{"formula": "SiC", "sg": "P63mc", "case": "As on Si's site at the C core of the basal 90° Shockley partial, 4H polytype, Burgers vector 1/3⟨1-100⟩, line along ⟨11-20⟩, glide plane (0001), core structure: glide set, with the single-period reconstruction, one defect per 12.3 Å of line", "xc": "r²SCAN", "distance from As to its nearest atom (in the bulk, charge +1) [Å]": 1.92, "Löwdin charge of As (in the bulk, charge +1) [e]": 1.20}